* ZrSi2 (Cmcm), solute Cr atoms, rich limits set by the pure elements or spontaneous vacancies, ignoring other compounds: optB86b-vdW on r2SCAN geometries (remark: the same calculation in r2SCAN missed its lab check; may not be converged with the cell's size; this route is in doubt) equilibrium activation energy Q for diffusion via Zr vacancies in the Zr-rich limit, measured from its lowest-energy site 9.84 eV, equilibrium activation energy for diffusion by the Zr vacancy mechanism, relative to its most stable site (Si-rich limit) 5.82 eV
* ZrB2 (P6/mmm), solute Pd atoms, rich limits set by the pure elements or spontaneous vacancies, ignoring other compounds: r2SCAN meta-GGA (remark: this method missed its lab check; may not be converged with the cell's size; this route is in doubt) equilibrium activation energy Q for diffusion via Zr vacancies in the Zr-rich limit, measured from its lowest-energy site 12.20 eV, equilibrium activation energy for diffusion by the Zr vacancy mechanism, relative to its most stable site (B-rich limit) 6.21 eV
* ZrN (Fm-3m), solute Be atoms, rich limits set by the pure elements or spontaneous vacancies, ignoring other compounds: RPBE on r2SCAN geometries (remark: the same calculation in r2SCAN missed its lab check) equilibrium activation energy Q for diffusion via Zr vacancies in the Zr-rich limit, measured from its lowest-energy site 5.43 eV, equilibrium activation energy for diffusion by the N vacancy mechanism, relative to its most stable site (Zr-rich limit) 3.03 eV, equilibrium activation energy for diffusion by the Zr vacancy mechanism, relative to its most stable site (N-rich limit) 2.61 eV, equilibrium activation energy Q for diffusion via N vacancies in the N-rich limit, measured from its lowest-energy site 8.10 eV